{"formula": "UNi₄Al", "sg": "#216", "case": "In-on-Al substitution, 1 in 4", "xc": "DFT-r2SCAN", "DOS within ~0.4 eV of E_F [states/eV per atom]": 1.547}
{"formula": "In₅Sn₆(110) surface", "sg": "#12", "case": "10.8 Å film", "xc": "HISS", "DOS within ~0.2 eV of E_F [states/eV per atom]": 0.352}
{"formula": "tetragonal Heusler FeRh₂Sn(100) surface", "case": "4.1 Å film", "xc": "SevenNet-0 (machine-learned potential)", "γ_surf [J/m2]": 1.35}
{"formula": "Mg₂ScSn", "sg": "#123", "case": "In-on-Sn substitution, 1 in 8", "xc": "SOGGA", "remark": "doubtful: it includes the strain energy of another functional's geometry", "substitution energy E_sub [eV]": 0.50}
{"formula": "Ti₃Ag₂", "sg": "#139", "case": "neutral Ti vacancy (next to 8 Ti), 25-atom cell, Ag-rich", "xc": "MACE-MPA-0 (machine-learned potential)", "remark": "doubtful: it relaxed to a cell whose proportions differ from the given one's by over 8%", "energy of formation [eV]": 1.82}
{"formula": "Sc₃GaO", "sg": "#47", "xc": "HSE03", "mean atomic volume [Å³/atom]": 16.9}
{"formula": "Nb5As4", "sg": "I4/m", "xc": "DFT-PBEsol", "DOS within ~0.4 eV of E_F [states/eV per atom]": 0.417}
{"formula": "MgCu₈In₃", "sg": "#156", "case": "neutral In vacancy (next to 12 Cu, 3 In and 1 Mg), 36-atom cell", "xc": "N12", "DOS within ~0.4 eV of E_F [states/eV per atom]": 0.315}
{"formula": "AuSn₅P₄", "sg": "#139", "xc": "DFT-r2SCAN", "remark": "without LO-TO splitting", "highest Γ-point phonon frequency [1/cm]": 255}
{"formula": "Sn₃O₄", "sg": "#14", "case": "Co-on-Sn substitution (6-fold site), 1 in 12", "xc": "rVV10", "total spin moment per cell [Bohr magnetons]": 1, "largest on-site spin moment [Bohr magnetons]": 0.764}
{"formula": "full-Heusler HfPd₂Sn", "xc": "MACE-MPA-0 (machine-learned potential)", "formation energy from the elements [eV atom⁻¹]": -0.71}
{"formula": "Hf₃TaSe₈", "sg": "#164", "case": "neutral Hf vacancy (site 2 of 2), 36-atom cell", "xc": "MN15-L", "DOS within ~0.4 eV of E_F [states/eV per atom]": 0.418}
{"formula": "In4GaAsSb4", "sg": "Imm2", "case": "(010) surface, 9.0 Å film", "xc": "DFT-HSE06", "E_vac − E_VBM [eV]": 4.88}
{"formula": "CaPd₄Ga₂Al(10-10) surface", "sg": "#166", "case": "6.2 Å film", "xc": "DFT-PBEsol", "DOS within ~0.2 eV of E_F [states/eV per atom]": 0.512}
{"formula": "MnPt3O8", "sg": "R-3m", "case": "sheet, 2 layers", "xc": "HSEsol", "remark": "not the ground state", "largest on-site spin moment [Bohr magnetons]": 3.126}
{"formula": "V₅Cr₄Ni", "sg": "#123", "xc": "DFT (LDA)", "remark": "doubtful: it includes the strain energy of another functional's geometry", "formation energy from the elements [eV atom⁻¹]": -0.08}
{"formula": "kesterite Cu₂ZnGeTe₄", "case": "Mn-on-Zn substitution, 1 in 4", "xc": "DFT-r2SCAN", "substitution energy E_sub [eV]": 0.03}
{"formula": "TiNb2Al9", "sg": "Fmmm", "case": "neutral O interstitial, 36-atom cell, from the pure elements", "xc": "r²SCAN+D3(BJ)", "energy of formation [eV]": -1.96}
{"formula": "Y₃CuAl₃Si₂(10-10) surface", "sg": "#189", "case": "11.9 Å film", "xc": "r²SCAN+SOC", "remark": "doubtful", "DOS within ~0.2 eV of E_F [states/eV per atom]": 0.455}
{"formula": "V2TaNb2C5", "sg": "C2/m", "xc": "PET-OMat-S (machine-learned potential)", "mean atomic volume [Å³/atom]": 10.5}
{"formula": "Hf₂Cr₃Ir", "sg": "#194", "case": "neutral Hf vacancy, 36-atom cell, from the pure elements", "xc": "PET-OMAD-S (machine-learned potential)", "energy of formation [eV]": 3.77}
{"formula": "LaCr₂P₂", "sg": "#139", "xc": "DFT-PBEsol", "cell parameter a [Å]": 3.749, "unit-cell parameter c [Å]": 11.64}
{"formula": "rock-salt InN", "sg": "Fm-3m", "xc": "MS0", "calculated gap between the highest occupied and lowest unoccupied levels [eV]": 0.111}
{"formula": "Au₃In₃Sn₂", "case": "slab cut parallel to the (110) plane, about 10 Å thick ({110} on the underlying tetragonal axes)", "xc": "DFT-PBEsol", "DOS within ~0.2 eV of E_F [states/eV per atom]": 0.391}